First-principles data

- Pd5InSb [P4/mmm]: r2SCAN unit-cell parameter a 4.070 Å, cell length c 7.303 Å
- TaSnSe₂ [P-6m2], Bi_Sn, 1 in 9: r2SCAN unit-cell parameter a 3.444 Å, cell length c 9.254 Å, mean dopant-site bond length (CN = 2) 2.977 Å, ΔV/V (per-atom volumes) 0.587 %
- Pb₇S₃Se₄ [Cm]: r2SCAN unit-cell parameter a 7.453 Å, lattice constant b 4.306 Å, cell length c 24.75 Å
- H₃CdSI₃ [P1]: HSE06+D3 unit-cell parameter a 4.654 Å, lattice constant b 7.278 Å, cell length c 7.361 Å, mass per unit volume 3.607 g cm⁻³, average nearest-neighbour interatomic distance 2.019 Å, mean interlayer spacing ⟨d⟩ 5.715 Å
- KLiPdCl₆ [P312]: r2SCAN unit-cell parameter a 6.326 Å, cell length c 6.947 Å, mass per unit volume 2.519 g cm⁻³, average nearest-neighbour interatomic distance 2.443 Å, minimum distance between any two atoms 2.333 Å
- BaCa₂LaCu [P4/mmm]: PBEsol unit-cell parameter a 5.802 Å, cell length c 5.560 Å
- Ga₂Al₂PAs₃ [Pmm2]: r2SCAN unit-cell parameter a 3.975 Å, lattice constant b 7.955 Å, cell length c 5.610 Å, mass per unit volume 4.205 g cm⁻³, average nearest-neighbour interatomic distance 2.413 Å, average nearest-neighbor distance around As (CN = 4) 2.449 Å
- In₃Al₃As₂Sb₄ [Cm]: r2SCAN unit-cell parameter a 19.11 Å, lattice constant b 4.383 Å, cell length c 8.811 Å, conventional unit cell angle β 103.7 deg
- CrCo3 [Pm-3m], Nb substituting for Cr, 1 in 8: PBEsol unit-cell parameter a 3.460 Å, mean dopant-site bond length (CN = 12) 2.516 Å, ΔV/V (per-atom volumes) 1.358 %
- Sc₄Zn [I4/mmm], Cd_Zn, 1 in 5: r2SCAN unit-cell parameter a 3.288 Å, cell length c 21.15 Å, mean dopant-site bond length (CN = 8) 2.970 Å, ΔV/V (per-atom volumes) 1.157 %
- NbWMoS₆ [P3m1], Se_S (site 1 of 6), 1 in 24: r²SCAN+D3(BJ) unit-cell parameter a 3.228 Å, cell length c 18.31 Å, mean dopant-site bond length (CN = 3) 2.571 Å, ΔV/V (per-atom volumes) 0.644 %
- TiSnTe4 [I-4]: r2SCAN unit-cell parameter a 6.274 Å, cell length c 11.51 Å